lanthanum aluminum oxide (100) [I4/mcm], slab thickness = 8.1 Å; DFT-LDA; E_vac − E_VBM: 6.55 eV
polar orthorhombic zirconium oxide (100), slab thickness = 8.0 Å; GGA-PBE; E_vac − E_VBM: 7.13 eV
CdI2-type hafnium diselenide, 2D slab, 1L; DFT-LDA; E_vac − E_VBM: 5.70 eV
α-cristobalite SiO2 [P41212], (001) surface, 5.2 Å film; HSE06@PBE; E_vac − E_VBM: 9.31 eV; vs measured: SiO2 (amorphous): ionisation energy 9.4 eV
tellurium-I (0001), slab thickness = 6.0 Å; r²SCAN; E_vac − E_VBM: 5.84 eV; vs measured: Te (P3121): ionisation energy 4.9 eV (photoemission threshold)
InGa2N3 (100) [Cmc2_1], slab thickness = 14.9 Å; HSE06@PBE; E_vac − E_VBM: 6.84 eV
BaTe, (110) film, about 10 Å thick, with Ca for the outermost Ba; GGA-PBEsol; E_vac − E_VBM: 4.65 eV
Ga2AlAsSb2 (11-20) [P3m1], slab thickness = 6.4 Å; GGA-PBE; E_vac − E_VBM: 4.75 eV